DFT results

Crystal  System  Functional  Remark  Result
ZrO2:Ba (Pca2₁, 3.12% cation-site substitution, 1.56% of O sites vacant for charge balance)  stress-free, one Zr31BaO63 SQS, homogeneous ferroelectric reversal, oxygen shifting across the cation planes via the Pbcm phase  GGA-PBEsol  not checked against measurements  activation barrier for ferroelectric switching 129.9 meV per formula unit; total energy change on polarization reversal with the dopant configuration frozen -0.1 meV per formula unit; Ps along c (ΔP/2) 63.5 μC/cm2
GaN (wurtzite), Y content 16.7% of cation sites  (0001) film, +1% biaxial strain, Ga40Y8N48 SQS cell, homogeneous polarization switching via the h-BN-like structure  GGA-PBEsol  not checked against measurements  activation barrier for ferroelectric switching 377.2 meV per formula unit; total energy change on polarization reversal with the dopant configuration frozen 1.6 meV per formula unit
GaN (wurtzite), Y content 8.33% of cation sites  (0001) film, +2% biaxial strain, one Ga44Y4N48 SQS, lowest-barrier unconstrained switching path found, 48 f.u.  DFT-LDA  not checked against measurements  activation barrier for ferroelectric switching 91.8 meV per formula unit
wurtzite Ga0.75Sc0.25N with B on 2.08% of the cation sites  stress-free, one quasi-random Ga35Sc12BN48 cell, lowest unconstrained path found for polarization reversal in 48 formula units  r2SCAN meta-GGA  not checked against measurements  activation barrier for ferroelectric switching 81.0 meV per formula unit
wurtzite Al0.75Sc0.25N with P on 8.33% of the anion sites  stress-free, one quasi-random Al36Sc12P4N44 cell, lowest unconstrained path found for polarization reversal in 48 formula units  GGA-PBEsol  not checked against measurements  activation barrier for ferroelectric switching 67.5 meV per formula unit
polar orthorhombic (Pca21) Hf0.5Zr0.5O2 with Ga on 6.25% of the cation sites and F on 3.12% of the anion sites  stress-free, one quasi-random Hf15Zr15Ga2O62F2 cell, uniform polarization reversal with the polar and spacer layers swapping roles  HSE06 on r²SCAN+rVV10 geometries  not checked against measurements; may be too low, as this method's own top may lie elsewhere; another path to the same state is lower  activation barrier for ferroelectric switching 48.3 meV per formula unit
polar orthorhombic (Pca21) HfO2 with Si on 6.25% of the cation sites  (001) film at 0% biaxial strain, one quasi-random Hf30Si2O64 cell, lowest unconstrained path found for polarization reversal in 32 formula units  GGA-PBEsol  not checked against measurements; the path passes a structure below both polar states  activation barrier for ferroelectric switching 11.1 meV per formula unit
ZrO2 in the polar orthorhombic Pca2_1 phase  (001) orientation, -2% biaxial strain, uniform P reversal, SA pathway (O across the cation planes) via Pbcm  GGA-PBEsol  not checked against measurements  activation barrier for ferroelectric switching 130.0 meV per formula unit; Ps along c (ΔP/2) 64.7 μC/cm2
polar orthorhombic Hf0.5Zr0.5O2 (space group 29) with a cation-site Ce fraction of 6.25%  (001) film, -2% biaxial strain, one Hf15Zr15Ce2O64 SQS, lowest-barrier unconstrained switching path found, 32 f.u.  DFT-LDA  not checked against measurements  activation barrier for ferroelectric switching 35.5 meV per formula unit
ZrO2:Gd (Pca2₁, 6.25% cation-site substitution, 1.56% of O sites vacant for charge balance)  (001) film, -2% biaxial strain, one Zr30Gd2O63 SQS, lowest-barrier unconstrained switching path found, 32 f.u.  DFT-LDA  not checked against measurements  activation barrier for ferroelectric switching 19.2 meV per formula unit
Pca2₁ HfO2 with Sc on 12.5% and Nb on 12.5% of the cation sites  stress-free, one Hf24Sc4Nb4O64 SQS, homogeneous ferroelectric reversal, oxygen shifting across the cation planes via the Pbcm phase  r2SCAN meta-GGA  not checked against measurements  activation barrier for ferroelectric switching 159.0 meV per formula unit; total energy change on polarization reversal with the dopant configuration frozen 1.5 meV per formula unit; Ps along c (ΔP/2) 69.4 μC/cm2
ZrO2:Al (Pca2₁, 6.25% cation-site substitution, 1.56% of O sites vacant for charge balance)  (001) film, +2% biaxial strain, one Zr30Al2O63 SQS, lowest-barrier unconstrained switching path found, 32 f.u.  DFT-LDA  not checked against measurements; the polar phase is strongly distorted  activation barrier for ferroelectric switching 47.2 meV per formula unit